α-cristobalite SiO2(101) surface with 4.9 single silanol groups per nm², N atom (in C6H19HfN4; bonded to H, N and Hf; accepting an H bond from O) of the adsorbed product of the step O-Hf(NEtMe)3* + N2H4 → O-Hf(NEtMe)2(NHNH2)* + HNEtMe (earlier: Hf(NEtMe)4 binds at O-H and loses NEtMe as HNEtMe), coverage = 0.61/nm2
functional: r2SCAN+rVV10
remark: the product may have lower forms
interatomic distance between bonded N and H atoms: 1.02 angstrom
interatomic distance between bonded N atoms: 1.44 angstrom
interatomic distance between bonded N and Hf atoms: 2.13 angstrom
accepted H-bond length (H···acceptor, O donor): 1.94 angstrom
height h above the top non-H atom of the adsorbate-free slab: 1.2 angstrom

low-density non-crystalline InGaZnO4 (mass density 5.53 g/cm³), Zn atom (bonded to 4 O; 2.88 Å from the defect) at interstitial H (charge +1; as a hydroxyl; nearest metals Ga at 2.4 Å, In at 2.7 Å, Ga at 2.8 Å, Zn at 2.9 Å and Ga at 2.9 Å)
functional: r²SCAN
remark: such values missed their lab check; a learned potential made the glass
nuclear quadrupole coupling constant C_Q of ⁶⁷Zn: -11.6 MHz
EFG asymmetry parameter η: 0.50

(2×1) reconstruction of clean Si(001), band of the symmetric Si-H stretch of SiH2 bonded to C and Ge (one mode per cell) at the reacting site after the step SiH3CH3(g) → SiH2CH3* + H* (at neighbouring atoms of two dimers in one row (bare Ge and bare Ge)), 2.4 nm² surface cell
functional: r2SCAN+rVV10
remark: the product may have lower forms
band position (harmonic approximation): 2201 cm-1
anharmonic wavenumber estimated from a Morse potential: 2124 cm-1
harmonic vibrational frequency upon H-to-D isotopic substitution: 1575 cm-1

monoclinic HfO2 (space group P21/c), interstitial C, net spin 1 μB at charge +3 and 0 μB at charge +2, in a metastable form at charge +2
functional: HISS
remark: one charge is never the lowest (negative U); such values missed their lab check
relaxation energy in charge state +3, from the equilibrium geometry of charge state +2: 2.04 eV
electron–phonon coupling strength (Huang–Rhys factor) in charge state +3, from the geometry of charge state +2: 53
effective vibrational energy ħΩ of the charge +3 state along the +3/+2 configuration coordinate: 35 meV
relaxation energy in charge state +2, from the equilibrium geometry of charge state +3: 2.01 eV
electron–phonon coupling strength (Huang–Rhys factor) in charge state +2, from the geometry of charge state +3: 47
effective vibrational energy ħΩ of the charge +2 state along the +3/+2 configuration coordinate: 39 meV

m-phase HfO2 (P21/c), Si dopant at 6.25% of cation sites, non-charge-compensated O vacancies at 1.56% of O sites, σ = 0, single SQS configuration, Hf30Si2O63
functional: r2SCAN+rVV10
angle between the a and c axes of the monoclinic cell (β): 99.5 deg
average volume per cation: 34.01 Å³

4H-SiC, Mo incorporated on the Si sublattice, 4H, Si(k) site, neutral charge state, 2 unpaired electrons, defect concentration 1×10²⁰ cm⁻³
functional: HSE06 (partly with r2SCAN force constants) + T-matrix and Boltzmann transport
remark: the same calculation in r2SCAN missed its lab check; leaves out scattering by the defect's spin or reorientation; from a small supercell, whose images affect the defect strongly
avg. phonon-defect relaxation rate 1/τ_def (f = 2 THz): 1.1 ns⁻¹
avg. phonon-defect relaxation rate 1/τ_def (f = 3 THz): 27 ns⁻¹
avg. phonon-defect relaxation rate 1/τ_def (f = 4 THz): 220 ns⁻¹
avg. phonon-defect relaxation rate 1/τ_def (f = 6 THz): 99 ns⁻¹
avg. phonon-defect relaxation rate 1/τ_def (f = 8 THz): 72 ns⁻¹
avg. phonon-defect relaxation rate 1/τ_def (f = 12 THz): 74 ns⁻¹

gas-phase dissociative electron attachment e⁻ + SnMe3(OiPr) → SnMe3 + OiPr⁻
functional: ωB97M-V//ωB97X-D3(BJ)
remark: not checked against measurements
thermochemical threshold at 0 K: 1.85 eV

beta-Si3N4 (space group P6_3/m, #176), pair made of interstitial O and Al incorporated on the Si sublattice, charge +1, spin 1, about C1 symmetry, nucleus: Al with 4 N at 1.79 to 1.95 Å and 1 O at 1.92 Å, part of the defect, 1.88 Å from the atom with the most spin
functional: HSE06
remark: the isotropic part lacks core polarization
²⁷Al principal hyperfine constant Aii (smallest in magnitude): -23.2 MHz
²⁷Al principal hyperfine constant Aii (middle in magnitude): -23.6 MHz
principal ²⁷Al hyperfine coupling of largest magnitude: -23.9 MHz

surface reaction CH2CH* + O* ⟶ CH2C* + OH* on the Ru(10-11) slab
functional: r2SCAN+rVV10//rev-vdW-DF2
remark: not checked against measurements
ΔEr (each adsorbed species calculated separately): -0.11 eV

α-Al2O3 (space group R-3c), S migration by the vacancy mechanism, path: the lowest for long-range travel, on O's site, paired with a vacancy of O, charge +2
functional: GGA-PBEsol
remark: a rival form or path lies close; not checked against measurements
ΔP_min, lowest principal value of the transition-state elastic dipole tensor less the orientational average of the ground-state one (P > 0 for expansion): -4.5 eV
intermediate principal value of the saddle-point elastic dipole tensor relative to the orientation-averaged ground state (positive = expansive): 10.6 eV
ΔP_max, largest principal elastic dipole of the transition state after subtracting the orientation-averaged ground-state dipole (positive for dilatation of the crystal): 13.6 eV

reaction MoH2Cp2* → MoH2(Cp)* + (Cp)* on Mo(110) precovered with 4.6 NH per nm², supercell area of 1.75 nm²
functional: harmonic transition-state theory on r2SCAN+rVV10//rev-vdW-DF2
remark: the same calculation in rev-vdW-DF2 missed its lab check on clean surfaces' barriers; may be too fast, as any rise to the separated fragments isn't counted
log10 of the forward rate constant in s⁻¹ at 200 °C: 9.6
log10 of the forward rate constant in s⁻¹ at 300 °C: 10.2
log10 of the forward rate constant in s⁻¹ at 400 °C: 10.6
log₁₀ of the reaction probability per gas-surface collision at 300 °C, without blocking by the layer: 0.0

reaction O2* → 2 O* on Ir(111) precovered with 1.2 (MeCp) per nm², supercell area of 1.61 nm²
functional: harmonic transition-state theory on rev-vdW-DF2
remark: this method missed its lab check on clean surfaces' barriers; any barrier to entering the layer is left out
log₁₀ of the reaction probability per gas-surface collision at 300 °C, without blocking by the layer: 0.0

CoCl2 adsorbed on Al/Co-terminated CoAl(110)
functional: rev-vdW-DF2
remark: this method missed its lab check on binding energies
harmonic ΔG_ads at 200 °C, 10 Pa: -1.72 eV
harmonic ΔG_ads at 300 °C, 10 Pa: -1.45 eV
harmonic ΔG_ads at 400 °C, 10 Pa: -1.18 eV